{"compound": "a-ZrO₂/a-Al₂O₃ stack", "system": "Al atom (bonded to 5 O at 1.82 to 1.97 Å; 1.6 Å from the defect's centre; 0.1 Å into the amorphous ZrO2 from the interface) at an O vacancy (charge +1; spin moment 1 μB; 1.7 Å into the amorphous ZrO2 from the interface) in a stack", "method": "PBEsol ΔSCF on HSE06 geometries", "remark": "atoms' shifts narrowly missed their lab check; one small model of the interface; includes a wider rearrangement of the stack; the carrier is trapped on other atoms nearby; the frozen core made Al's shifts 12% off in test molecules; includes this model's interface dipole", "initial-state (IS) core-level shift ΔEIS of Al 2p, with the mean binding energy inside the defect-free amorphous Al₂O₃ taken as zero [eV]": 0.68, "Al 2p final-state shift, referenced to the mean peak position in the interior of the pristine amorphous Al₂O₃ [eV]": -0.34}
{"compound": "sapphire (Al2O3)", "system": "Bi substituting for Al, charge -2, atom: Al with 6 O at 1.89 to 2.18 Å, 2.8 Å from the defect", "method": "r2SCAN ΔSCF", "remark": "such values missed their lab check, which had only other elements", "initial-state contribution to the Al 2p core-level shift relative to the perfect crystal [eV]": -0.46}
{"compound": "a-HfO₂/a-Al₂O₃ stack", "system": "Al atom (bonded to 3 O at 1.81 to 1.86 Å and 1 Hf at 2.99 Å; 1.6 Å from the defect's centre; 0.2 Å into the amorphous HfO2 from the interface) at an O vacancy (charge -1; spin moment 1 μB; 1.7 Å into the amorphous HfO2 from the interface) in a stack", "method": "PBEsol ΔSCF on HSE06 geometries", "remark": "atoms' shifts narrowly missed their lab check; one small model of the interface; includes a wider rearrangement of the stack; the frozen core made Al's shifts 12% off in test molecules; the band offset between the layers probably has the wrong sign", "initial-state (IS) core-level shift ΔEIS of Al 2p, with the mean binding energy inside the defect-free amorphous Al₂O₃ taken as zero [eV]": -0.19, "Al 2p final-state shift, referenced to the mean peak position in the interior of the pristine amorphous Al₂O₃ [eV]": -0.97}
{"compound": "Al2O3 on Al0.25Ga0.75N(0001)", "system": "Al atom (bonded to 3 N at 1.88 to 1.91 Å; 1.9 Å from the defect's centre; 6.0 Å into the Al0.25Ga0.75N from the interface at the Ga face (0001) of Al0.25Ga0.75N) at an N vacancy (charge 0; spin moment 1 μB; 6.1 Å into the Al0.25Ga0.75N from the interface at the N face (000-1) of Al0.25Ga0.75N) in a stack", "method": "PBEsol ΔSCF on HSE06 geometries", "remark": "atoms' shifts narrowly missed their lab check; one small model of the interface; the glass has partly ordered; the frozen core made Al's shifts 12% off in test molecules", "initial-state component of the Al 2p CLS vs. the same atom in the defect-free cell [eV]": 0.70}
{"compound": "Al₂O₃ on a 4H-SiC(0001) substrate", "system": "Al atom (bonded to 3 O at 1.80 to 1.88 Å and 1 C at 1.99 Å; 3.1 Å from the defect's centre; 0.9 Å into the amorphous Al2O3 from the interface at the C face (000-1) of 4H-SiC) at a C dangling bond (backed by three Si) (charge 0; spin moment 1 μB; 1.1 Å into the 4H-SiC from the interface at the C face (000-1) of 4H-SiC) in a stack", "method": "PBEsol ΔSCF on HSE06 geometries", "remark": "atoms' shifts narrowly missed their lab check; one small model of the interface; the frozen core made Al's shifts 12% off in test molecules", "initial-state (IS) core-level shift ΔEIS of Al 2p, with the mean binding energy inside the defect-free amorphous Al₂O₃ taken as zero [eV]": 0.15, "Al 2p final-state shift, referenced to the mean peak position in the interior of the pristine amorphous Al₂O₃ [eV]": -0.60}
{"compound": "commensurately strained Al₀.₂₅Ga₀.₇₅N on (0001) GaN", "system": "Al atom (bonded to 3 N at 1.88 to 1.89 Å; 1.9 Å from the defect's centre; 1.0 Å into the Al0.25Ga0.75N from the interface at the N face (000-1) of GaN) at an N vacancy (charge 0; spin moment 1 μB; 0.9 Å into the GaN from the interface at the N face (000-1) of GaN) in a stack", "method": "PBEsol ΔSCF on HSE06 geometries", "remark": "atoms' shifts narrowly missed their lab check; one small model of the interface; the alloy is an ordered stand-in; the frozen core made Al's shifts 12% off in test molecules", "initial-state Al 2p CLS vs. the mean line of the defect-free Al₀.₂₅Ga₀.₇₅N interior [eV]": 0.71}